Computed values

orthorhombic WO2 (space group Pnma) by r²SCAN+rVV10//rev-vdW-DF2 (remark: not checked against measurements) => formation energy -2.15 eV atom⁻¹; vs measured: WO2 (monoclinic, P21/c): formation enthalpy -589.5 kJ/mol (298 K)
reaction Al(hfac)(CH3)* → Al(hfac)* + CH3* on Ru(0001), hfac: hexafluoroacetylacetonate by RPBE//rev-vdW-DF2 (remark: this method puts whole depositions too far uphill) => reaction energy at infinite separation of the adsorbed species 0.54 eV
clean (110) facet of Mo, reaction MoOCl4 → MoOCl4* (between the inhibitors) at a full inhibitor layer of butanal (bound by butanal → C4H7O* + ½ H2; 5.9 per nm²), less one molecule per cell,, 1.54 nm² surface unit cell by r²SCAN+rVV10 (remark: not checked against measurements; the adsorbed precursor is ionized, so this holds only at about one per cell; the top may be a constrained point on the way into the layer) => reaction barrier from the adsorbed state 0.66 eV
dissociative electron attachment to gas-phase Al(SH)2 producing Al(SH)⁻ and SH by CCSD(T)//ωB97X-D3(BJ) (remark: not checked against measurements) => 0 K thermochemical threshold energy 1.93 eV
supported W_6 on the bare CoSi2(111) surface terminated by the Si-Co-Si trilayer, non-reacted adsorption configuration by r²SCAN+rVV10 (remark: this method missed its lab check; rests on an intact structure that is metastable against reacting with the surface; the flat form isn't level) => energy of the heaped or upright form less the flat-lying form -0.08 eV
a-Al2O3 slab with 7.2 surface OH per nm², inhibitor layer of (dimethylamino)trimethylsilane (bound by SiMe3(NMe2) + H* → SiC3H9* + C2H7N), 0.9 molecules per nm² in a 1.11 nm² surface cell by r²SCAN+rVV10 (remark: one patch of a glass that a learned potential made; the slab has a lower form) => mean surface-adsorbate Si-O bond length 1.61 angstrom, mean Bader charge of the largest adsorbed fragment of a molecule 0.83 e, change in the cell's dipole moment from the uninhibited surface (positive if its positive end points outward) -0.05 e Å
gas-phase dissociative ionization e⁻ + AsH2Me → AsH2⁺ + CH3 + 2 e⁻ by r²SCAN-D4//ωB97X-D3(BJ) (remark: not checked against measurements) => 0 K thermochemical threshold energy 12.11 eV
InP (space group F-43m), held under 2 GPa of isotropic tension by DFT (r2SCAN) => lattice constant a 5.968 angstrom; vs measured: InP (F-43m) at ambient pressure: a = 5.87 Å (300 K)